Simulation summary

Within PBEsol, Sr2Pd (I4/mmm, No. 139) is found to have an incompressibility of 25 GPa.

Sr3OS2 (P-3m1, No. 164) was studied in SevenNet-0 (machine-learned potential), where its incompressibility equals 62 GPa.

TiAl3N4 (Pm-3m) was studied in PBEsol, where its incompressibility equals 266 GPa.

Within PBEsol, CaPtN (P4_2/mmc, No. 131) is found to have an incompressibility of 118 GPa.

PtRhAl2 (I-4m2, No. 119) was studied in PBEsol, where its incompressibility equals 198 GPa.

NaAsCO (R-3, No. 148) was studied in PBEsol, where its incompressibility equals 29 GPa.

Pd2AuZn6 (P-62m) was studied in PBEsol, where its incompressibility equals 130 GPa.

Sc2Zr2Cu (I4/mmm, No. 139) was studied in PBEsol, where its incompressibility equals 86 GPa.

HfPd2P2 (P-3m1, No. 164) was studied in SevenNet-0 (machine-learned potential), where its incompressibility equals 151 GPa.

GaAl5N3P3 (P3m1) was studied in PBEsol, where its incompressibility equals 117 GPa.

Within PBEsol, LaSeO3F (P-1, No. 2) is found to have an incompressibility of 38 GPa.

TiNbRu (I4mm, No. 107) was studied in HSE06, where its incompressibility equals 216 GPa.